Calculated properties

Calculations on the Cu4 Sc1 Sn1 (311) surface (space group F-43m) with r2SCAN yield a specific surface energy of 1.2 J/m^2.

With r2SCAN, harmonic, we obtain for As7 C8 Sb1 Ta16 (space group P-6m2) a lowest optical phonon frequency ω_opt(Γ) in r2SCAN (< 0 if imaginary) of 80 cm⁻¹, a highest Γ-point phonon frequency without LO-TO splitting (r2SCAN) of 636 cm⁻¹, a min. cell-doubling phonon freq. (r2SCAN, imaginary as negative) of 48 cm⁻¹, a largest-magnitude imaginary frequency in the r2SCAN phonon spectrum (shown as negative, 0 if none) of 0 cm⁻¹, a highest phonon frequency calculated with r2SCAN of 639 cm⁻¹ and a mean phonon wavenumber at the r²SCAN level of 264 cm⁻¹.

With r2SCAN, we obtain for Cu2 Li5 Ni3 O10 (space group P-1) a formation energy from the elements of -1.4 eV atom⁻¹.

With r2SCAN, we obtain for a V_O[0] center in thallium iridate (space group Fd-3m) a change in total supercell magnetisation on introducing a vacancy of -2.93 Bohr magnetons.

Calculations on the cyanogen (012) surface (space group Pbca) with r2SCAN yield a specific surface energy of 0.1 J/m^2.

With r2SCAN, we obtain for Ba2Hf3Nb4O18 (space group P21/c) a magnetization M of 0.0 Bohr magnetons per atom.

With PBEsol, we obtain for Cu1 Nb1 O3 (space group C2/m) a bulk modulus of 46 GPa.

Calculations on the MgZn2-type ZrTc2 (20-21) surface with r2SCAN yield a specific surface energy of 2.7 J/m^2.

Calculations on the Al11 As1 N24 Sc12 (101) surface (space group Pm) with r2SCAN (remark: may be polar) yield a specific surface energy of 1.6 J/m^2.

Calculations on LuTiTaO6 (space group P21/c) with r2SCAN yield a bulk modulus of 194 GPa.

With r2SCAN, we obtain for Ga1 Mn3 V2 (space group Cmmm) a Wulff shape elongation of 1.07, a flatness of the equilibrium crystal shape of 1.016, a weighted surface energy γ̄ (Wulff shape) of 1.89 J/m^2, an E_form (5 nm NP) of -0.075 eV atom⁻¹ and a sphericity Ψ of the equilibrium particle shape of 0.94.

With r2SCAN+rVV10, we obtain for the (111) surface of NbPdGe (space group Pnma) a specific surface energy of 2.2 J/m^2.